First-principles data

| compound | symmetry | case | method | volume [Å³/atom] |
|---|---|---|---|---|
| ordered Pd₂Te₀.₅S₀.₅ | #187 | superlattice with 1/1 periodicity | GGA-PBEsol | 17 |
| Nb3Ta2Mo2 | R-3m | - | PET-OMat-S (machine-learned potential) | 17 |
| Ge1 Ni1 Si1 | #129 | superlattice with 1/1 periodicity | HISS | 14 |
| AuAlZn | P4/nmm | 1 + 1 superlattice | r2SCAN meta-GGA | 18 |